Computed values

With PET-OMat-S (machine-learned potential), we obtain for intermetallic LaScAl₂ in P4/mmm a compression modulus of 61 GPa.